{"compound": "Sc3AgBe3Si2", "space_group": "P-62m", "method": "DFT (r2SCAN)", "volume [A^3/atom]": 15.1}